| compound | symmetry | case | measured | theory | remark | result |
|---|---|---|---|---|---|---|
| BaSr₃Pd₄Te₄ | C2 | - | - | HSE06 hybrid DFT | - | mixing energy relative to BaPdTe and SrPdTe in the I41md structure 4.492 meV atom⁻¹ |
| LaGa₂Ge₂ | P3̄m1 | - | - | HSE06 hybrid DFT | - | cell volume per atom 22.8 Å³/atom |
| Cs2ZnSnTeSe3 | Cm | - | - | GAM | - | reciprocal of the direction-averaged inverse hole effective mass 0.683 m_0; mixing energy relative to Cs₂ZnSnTe₄ and Cs₂ZnSnSe₄ in the I4̄2m structure 8.184 meV atom⁻¹ |
| BaCuSbSe₃ | P2₁/m | (010) surface, thickness t = 8.2 Å | - | HSE06 hybrid DFT | - | calculated smallest valence-to-conduction band gap at the same k-point 1.837 eV |
| VRh₃ | P6₃/mmc | (0001) surface, thickness t = 8.5 Å | - | DFT-LDA | - | workfunction 5.13 eV |
| Y3PSe2 | P-3m1 | (11-20) surface, 8.0 Å film | - | PET-OMat-S (machine-learned potential) | - | surface energy 1.01 J/m² |
| RbSb | P2₁2₁2₁ | - | band gap = 0.88 eV | SCAN0 | - | calculated width of the largest electronic gap close to E_F 1.922 eV; calculated electronic gap between occupied and empty levels 1.922 eV |
| La₂PdCu₃Al₄ | P4̄m2 | Si substitutional on Al (Si_Al) (site 1 of 3), substituted fraction x = 1/16 | - | DFT (PBEsol) | - | substitution energy -0.40 eV |
| CaGa₂SiN₄ | I4̄2m | neutral vacant Si site (Va_Si), 32-atom cell, chemical potentials of the pure elements | - | r2SCAN+rVV10 | - | defect formation energy 11.33 eV |
| LaCuIn | P-62m | - | - | MACE-MPA-0 (machine-learned potential) | - | lowest zone-centre optic mode frequency (negative when imaginary) 64.44 cm-1 |
| Au₂Sn | I4/mmm | - | - | HSEsol | - | density of electronic states g(E) within roughly 0.2 eV on either side of the Fermi level 0.268 states/eV per atom; average electron speed at the Fermi level 12.26 10⁵ m/s |
| Ir₇Al | Fm3̄m | neutral vacant Ir site (Va_Ir) (next to 12 Ir), 32-atom cell, Al-rich growth conditions | - | PET-OMAD-S (machine-learned potential) | - | defect formation energy 2.34 eV |
| TiMoSe₂Te₂ | P3m1 | P substitutional on Se (P_Se) (site 4 of 4), substituted fraction x = 1/12 | - | DFT-LDA | - | density of electronic states g(E) within roughly 0.4 eV on either side of the Fermi level 0.554 states/eV per atom |
| NaAsS₂ | C2/c | (001) surface, thickness t = 13.7 Å | - | DFT-LDA | doubtful: it includes the strain energy of another functional's geometry | surface energy 0.33 J/m² |
| ordered FrBr₀.₄I₀.₆ | C2/m | (110) surface, thickness t = 10.1 Å | - | MGGAC | - | VBM depth below vacuum 5.58 eV |
| Y3PSb2 | I4/mmm | - | - | DFT (PBEsol) | - | cell volume per atom 26.4 Å³/atom |
| RuIr₅ | P4/mmm | (110) surface, thickness t = 5.7 Å | - | HSE06 hybrid DFT | - | workfunction 5.29 eV |
| Nb₄InB₂P | P6̄m2 | (112̄0) surface, thickness t = 4.9 Å | - | HSE06 hybrid DFT | - | calculated energy gap 0.00 eV |
| NbPt₂ | Immm | (110) surface, thickness t = 4.6 Å | - | HSE06 hybrid DFT | - | calculated energy gap 0.00 eV |
| CuSO₄ | P4̄2c | neutral vacant Cu site (Va_Cu), 24-atom host supercell | - | DFT (PBEsol) | - | density of electronic states g(E) within roughly 0.4 eV on either side of the Fermi level 0.385 states/eV per atom; spin polarization near E_F -8.27 %; total magnetization of the cell 4.98 μ_B; maximum site-projected spin moment 0.829 μ_B |
| Ti5Ta | P2/m | - | - | r2SCAN meta-GGA | - | lattice parameter along the a axis 4.109 Å; lattice parameter b 4.110 Å; c-axis lattice parameter 6.533 Å; crystal density 6.661 g/cm³; mean nearest-neighbor separation 2.896 Å; mean interatomic distance between tantalum and its 12 nearest neighbouring atoms 2.920 Å |
| Hf2Ru | P4/mmm | (110) surface, 9.1 Å film | - | r2SCAN meta-GGA | - | density of electronic states g(E) within roughly 0.2 eV on either side of the Fermi level 0.634 states/eV per atom |
| MgGaAs | C2 | (100) surface, thickness t = 11.1 Å | - | HSE12s | doubtful: it includes the strain energy of another functional's geometry | surface energy 0.50 J/m² |
| TiAl2 | I41/amd | V substituting for Ti, 1 in 8 | - | DFT (PBEsol) | - | density of electronic states g(E) within roughly 0.4 eV on either side of the Fermi level 0.502 states/eV per atom |
| BaCu₂Si | Pmmn | (010) surface, thickness t = 13.1 Å | - | HSEsol+SOC | - | density of electronic states g(E) within roughly 0.2 eV on either side of the Fermi level 0.249 states/eV per atom |
| Rb2BaO2 | C2/m | N substituting for O, 1 in 14 | - | DFT (PBEsol) | doubtful: the moment doesn't fit the electron count, so bands are partly filled on this k-mesh | total magnetization of the cell 1.167 μ_B; maximum site-projected spin moment 1.373 μ_B |
| TiBiAl₂O₆ | R3 | - | - | BEEF-vdW | - | density of electronic states g(E) within roughly 0.4 eV on either side of the Fermi level 0.379 states/eV per atom; spin polarization near E_F 99.23 %; maximum site-projected spin moment 0.872 μ_B |
| MgPd₄Sn₂ | R3̄m | (0001) surface, thickness t = 14.5 Å | - | HISS | doubtful: it includes the strain energy of another functional's geometry | surface energy 0.64 J/m² |
| MgPd₂Ga | P4/mmm | - | - | HSE06 hybrid DFT | - | density of electronic states g(E) within roughly 0.4 eV on either side of the Fermi level 0.345 states/eV per atom |
| TiV2MoSi2 | Pm | - | - | BEEF-vdW | - | cell volume per atom 14.1 Å³/atom |
| Ti3AlN2 | P63/mmc | neutral N vacancy, 48-atom cell | - | r2SCAN meta-GGA | - | density of electronic states g(E) within roughly 0.4 eV on either side of the Fermi level 0.453 states/eV per atom |
| Ta6WMo | I4/mmm | neutral Mo-on-W antisite, 32-atom cell, from the pure elements | - | PET-OMAD-S (machine-learned potential) | - | defect formation energy -0.24 eV |